Computed values

Crystal; Symmetry; Case; experimental value; Functional; Remark; Result
LuAlC; Cmcm, #63; constrained to the YAlC lattice; -; HISS; -; computed band gap 0.00 eV
C₆H₅NO₂; P1̄, #2; -; -; HSE06+D3; -; "lattice constant a 6.329 Å; density 1.526 g/cm³; mean distance to the nearest neighbour 1.137 Å; shortest distance from C to its first shell of neighbours 1.079 Å; longest distance from C to its first shell of neighbours 1.496 Å"
COS; R3m, #160; at 1 GPa; -; HSE06+D3; -; volume 20.0 Å³/atom
Cu3ClI2; Imm2; -; -; DD-r2SCANH; -; computed band gap 2.66 eV
WCo₂Pt; P4/mmm, #123; -; -; AM05; doubtful: the average over energy may be far from the value at the Fermi level itself, and can even change the other way; density of states within about 0.2 eV of the Fermi level 0.828 states/eV per atom
Zn2HgS3; P1; -; -; HSE06 hybrid DFT; -; volume 19.8 Å³/atom
Ta2Ru5; R-3m; -; -; DFT (PBEsol); -; density of states within about 0.2 eV of the Fermi level 1.184 states/eV per atom
MgPt₂Al; P4/mmm, #123; under uniaxial strain of +1% in the [001] direction; -; sX-LDA; -; computed band gap 0.00 eV
KSrSiO₃F; P6̄m2, #187; -; -; DFT (PBEsol); -; computed smallest direct gap 2.924 eV
PbMg₂Cl₆; P3̄1m, #162; -; -; HSE06 hybrid DFT; -; computed band gap 5.26 eV
Cs₂AuBi; Cmcm, #63; -; -; WC; -; formation energy -0.49 eV/atom
CuZnGa₂; Cmcm, #63; -; -; DFT-LDA; -; density of states within about 0.2 eV of the Fermi level 0.256 states/eV per atom
Cr3Co; Pm-3n; -1.6% uniaxial strain along [001]; -; DFT-LDA; -; net magnetic moment 0.14 μB/atom
FeRh2Ga; P4/mmm; -; -; WC; -; "density of states within about 0.2 eV of the Fermi level 0.746 states/eV per atom; mean Fermi velocity 2.722 10⁵ m/s; spin polarisation near the Fermi level -74.24 %; largest spin moment on one atom 3.070 μB; magnetocrystalline anisotropy (positive for an easy axis) 0.013 meV/atom; magnetocrystalline anisotropy per volume (positive for an easy axis) 0.153 MJ/m³"
Zr2Rh2GaAl; P-6m2; -; -; optPBE-vdW; -; volume 16.9 Å³/atom
C₇H₁₀O₅; P2₁, #4; -; -; GLLB-SC; doubtful; hole mass (harmonic mean over directions) 6.992 m_e
Ba₂SrCaP₂O; Cmcm, #63; -; -; DFT (PBEsol); -; computed band gap 0.44 eV
PbHg2SeTe2; P3m1; at 2 GPa; -; HSE06 hybrid DFT; -; computed band gap 0.00 eV
Ru2FeAl; Fm-3m; +1.6% biaxial strain in the (110) plane, other dimensions held; -; TM; not the ground state; net magnetic moment 0.78 μB/atom
1T-PtS2; P-3m1; -; a = 3.544, c = 5.029 Å (CdI2 type), density 7.85 g/cm³ (300 K); HSE06+D3; -; "lattice constant a 3.534 Å; lattice constant c 5.121 Å; density 7.771 g/cm³; mean distance to the nearest neighbour 2.371 Å; shortest distance from S to its first shell of neighbours 2.371 Å; longest distance from S to its first shell of neighbours 2.371 Å"
Ba₄Ca₂SnGeTe₈; C2/m, #12; +1.5% shear deformation between [001] and [010]; -; DFT (PBEsol); doubtful; hole mass (harmonic mean over directions) 0.959 m_e
tetragonal Cr₂B; -; (001)-plane biaxial strain: +2%, cell clamped out of plane; -; MS-PBEl; -; "density of states within about 0.2 eV of the Fermi level 0.768 states/eV per atom; energy relative to the unstrained cell 15.59 meV/atom; mean in-plane stress, positive in tension 13.05 GPa"
C₂N₂S₃; Pnma, #62; constrained to the C₂N₂Se₃ lattice; -; MS-PBEl; -; computed smallest direct gap 3.166 eV
Sr₂TiPbO₆; R3̄, #148; -; -; DFT-LDA; doubtful; hole mass (harmonic mean over directions) 1.092 m_e